Compound & Symmetry & Method & Heat of formation [eV atom⁻¹] \\
\hline
TiPd$_5$Si & P4/mmm & PET-OMat-S (machine-learned potential) & -0.69 \\